DFT results

crystal  symmetry  system  functional  remark  result
ZrTaC2  C2/m  neutral C interstitial, 32-atom cell, from the pure elements  DFT-PBEsol  -  E_f 3.99 eV
(112̄0)-oriented Cd₂S₂TeZn surface  #156  film 6.2 angstroms in thickness  vdW-DF2  -  electron affinity 4.50 eV
HSe₂Y  -  two-dimensional (2D) nanosheet  DFT-HSE06  -  valence band maximum below the vacuum level 6.56 eV
Co₄Ge₂Hf₃Si₂  #71  -  DFT-r2SCAN  -  computed energy gap 0.00 eV
HfTiGe2Se8  I-4  -  DFT-PBEsol  -  volume 21.6 Å^3/atom
(101̄0)-oriented BaLi₂Mg₂Si₂ surface  #166  film 5.2 angstroms in thickness  rMS-RPBEl  -  E_vac − E_F 2.55 eV
2H-BaNiO3  P63/mmc  Lu substituting for Ba, 1 in 6  r²SCAN+rVV10  doubtful: it includes the strain energy of another functional's geometry  ΔE_sub -0.38 eV
W3MoN4  Pmn21  neutral Mo vacancy, 32-atom cell  DFT-PBEsol  -  density of states N(E) averaged over approximately E_F ± 0.4 eV 0.440 states/eV per atom